1. TiNi2In5 (I4/mmm): r2SCAN meta-GGA EFG tensor eigenvalue Vzz for Ti -0.69 ×10²¹ V/m², asymmetry parameter η of the Ti EFG tensor 0.00, magnitude of e²qQ/h at the Ti site 4.11 MHz, highest Ti NQR frequency 0.880 MHz, EFG tensor eigenvalue Vzz for Ni 0.31 ×10²¹ V/m², asymmetry parameter η of the Ni EFG tensor 0.00